Measurements on V2CaO6 (C2/m) find a static permittivity of 10.2 (monoclinic, ceramic, microwave frequency, 95.5% dense). V$_{2}$CaO$_{6}$ [C2/m, No. 12] was studied in DFT-r2SCAN, where its ε$_{s}$ equals 11.2.